formula; case; theory; remark; initial-state O 1s binding-energy shift (relative to its element's mean in the defect-free film) [eV]; initial-state O 1s binding-energy shift (relative to the same atom without the defect) [eV]
a-InGaZnO4 obtained at a quenching rate of 3 K ps⁻¹; "O atom (bonded to 3 In; 3.37 Å from the defect) at interstitial H (charge +1; as a hydroxyl; nearest metals Ga at 2.5 Å, Ga at 2.6 Å, In at 2.6 Å, In at 2.7 Å and In at 2.7 Å)"; r²SCAN; "not checked against measurements; a learned potential made the glass; without the cell's charged background, about 0.2 eV higher per unit of positive charge; with the core hole its sign may differ"; -0.48; 0.23